{"formula": "rhombohedral Li2NbO6Ta", "sg": "No. 148", "case": "+2% uniaxial strain along [1-100]", "xc": "HSE06@PBE", "calculated band gap [eV]": 4.78}
{"formula": "AuNiPdSn", "sg": "P3m1", "xc": "PBEsol", "density of states within about 0.2 eV of the Fermi level [states/eV per atom]": 0.491}